Simulation summary

F5FrHg (Imma, no. 74) by r²SCAN -> theoretical E_g^SOC 0.00 eV
In5La6Mg (Cmmm, no. 65) by r²SCAN -> spectral position of the reflectivity minimum 620 nm, reflectance R(λ_dip) 55 %
Ir2NiRh (I-4m2, no. 119) by r²SCAN -> magnetic moment per atom 0.30 μ_B/atom
Pd7Sr2 (R-3m, no. 166) by r²SCAN -> magnetic moment per atom 0.05 μ_B/atom
InIr2Mg8 (Cm, no. 8) by r²SCAN -> ⟨V_Bader⟩(Mg) 7.3 Å3, ⟨V_Bader⟩(Ir) 52.7 Å3, ⟨V_Bader⟩(In) 49.1 Å3
AlPtTa6 (Pm-3, no. 200) by r²SCAN -> unscreened plasma energy of the conduction electrons 3.46 eV, lowest-energy plasmon 21.11 eV, plasmonic quality factor −ε_1/ε_2 at 633 nm 0.11, percentage of solar radiation absorbed by an opaque slab 37 %, visible light transmittance of a 10 nm film 14 %, average interband contribution to Im(ε) in the 800–2500 nm range 45
NbNiB3 (Cmcm) by r²SCAN -> imaginary part of the interband dielectric function at 3 eV 15, imaginary part of the interband dielectric function at 5 eV 9.6
MgMn5I12 (C2/m) by r2SCAN+U+rVV10 -> Mg–I nearest-neighbor distance 2.92 Å, Mn–I nearest-neighbor distance 2.92 Å
Br6Cs2LiRh (P-3m1, no. 164) by r2SCAN+rVV10 -> atomic volume 30.2 Å^3/atom
Lu2O7Zr2 (C2/m, no. 12) by r2SCAN shifted to the HSE06 gap -> E_onset (direct absorption, α = 1/μm) 6.12 eV, theoretical energy difference ΔE (absorption onset minus band gap) 0.31 eV, E_onset (direct absorption, α = 10/μm) 6.70 eV, coefficient of direct absorption for 589 nm light 0.00 per μm, photovoltaic efficiency limit of a 0.5 μm film from direct optical transitions 0.0 %
ordered Mg0.5Zn2.5Pd (Pbam, no. 55) by r²SCAN -> ⟨V_Bader⟩(Mg) 5.4 Å3, ⟨V_Bader⟩(Pd) 19.7 Å3, ⟨V_Bader⟩(Zn) 14.0 Å3
ordered Hf0.5Ti0.5Zn2 (F-43m, no. 216) by r²SCAN -> Hf magnetic moment 0.42 Bohr magnetons, Ti magnetic moment 1.37 Bohr magnetons